Calculated properties

Q: What does r2SCAN meta-GGA give for Pd<sub>5</sub>Ag in Cmmm?
A: The 4d orbital population per Pd atom (occupied states) is 9.3, the band center ε_4d − E<sub>F</sub> of occupied Pd states is -2.33 eV, the 4d orbital population per Ag atom (occupied states) is 9.8 and the band center ε_4d − E<sub>F</sub> of occupied Ag states is -4.16 eV.

Task: estimate the r2SCAN meta-GGA result for Ti<sub>3</sub>MnAl<sub>3</sub>Ge<sub>2</sub> in P-62m.
Answer: 4s orbital population per Ge atom (occupied states) 1.3, band center ε_4s − E<sub>F</sub> of occupied Ge states -9.89 eV, 4p orbital population per Ge atom (occupied states) 3.2 and band center ε_4p − E<sub>F</sub> of occupied Ge states -3.94 eV

Task: estimate the r2SCAN meta-GGA result for Rb2BaCdF6 in P21/c.
Answer: 4p orbital population per Rb atom (occupied states) 6.0, occupied Rb 4p band centre relative to the VBM -7.71 eV, 5p orbital population per Ba atom (occupied states) 5.9, occupied Ba 5p band centre relative to the VBM -9.07 eV, 4d orbital population per Cd atom (occupied states) 10 and occupied Cd 4d band centre relative to the VBM -4.60 eV

Q: What does r2SCAN meta-GGA give for Mg<sub>3</sub>Pt<sub>4</sub>Si<sub>2</sub> in C2/m?
A: The 5d orbital population per Pt atom (occupied states) is 9.2, the band center ε_5d − E<sub>F</sub> of occupied Pt states is -3.76 eV, the 3p orbital population per Si atom (occupied states) is 3.1 and the band center ε_3p − E<sub>F</sub> of occupied Si states is -4.41 eV.